RPBE on r2SCAN+rVV10 geometries run on metal-ferroelectric-metal stack of (001)-oriented P4mm PbZr₀.₅Ti₀.₅O₃ and Cu(001) electrodes at zero bias, 16 cation planes thick, ending in (Zr,Ti)O2 below and PbO above, ordered alloy, fcc Cu strained to fit the film, single domain, at the bottom electrode (remark: the same calculation in r2SCAN+rVV10 missed its lab check; an interface reacted; a band edge may be pinned at the Fermi level; includes any change in the interface's bonding) finished: electron barrier with polarization pointing away from the electrode minus that with it pointing toward the electrode = 1.02 eV
r2SCAN+rVV10 run on short-circuited W(110)/Pca2_1-Hf₀.₅Zr₀.₅O₂(001)/W(110) heterostructure, 8 cation planes thick, ordered alloy, bcc W strained to fit the film, abrupt single-domain model, polarization counted from cubic fluorite, with Ru in place of the metal of the electrode's first plane at its top interface, at the top electrode (remark: this method missed its lab check; an electrode reconstructed; includes any change in the interface's bonding) finished: electron barrier with polarization pointing away from the electrode minus that with it pointing toward the electrode = -0.52 eV, effective screening length of the metal–ferroelectric interface = -0.038 Å
PBEsol with a finer k-mesh on r2SCAN+rVV10 geometries run on MFM capacitor at 0 V (ferroelectric: Pca21 Hf₀.₅Zr₀.₅O₂ (111), both electrodes: Ir (111)), 6 cation planes thick, ordered alloy, fcc Ir strained to fit the film, abrupt single-domain model, polarization counted from cubic fluorite, with 1 O removed for each outermost cation at its top interface, at the bottom electrode (remark: the same calculation in r2SCAN+rVV10 missed its lab check; includes any change in the interface's bonding) finished: electron barrier with polarization pointing away from the electrode minus that with it pointing toward the electrode = -0.16 eV
TASK on r2SCAN+rVV10 geometries run on (0001)-oriented wurtzite AlN between shorted (001)-oriented palladium electrodes, 8 cation planes thick, fcc Pd strained to fit the film, abrupt single-domain model (remark: the same calculation in r2SCAN+rVV10 missed its lab check; includes any change in the interface's bonding) finished: electron barrier with polarization pointing away from the electrode minus that with it pointing toward the electrode = 0.53 eV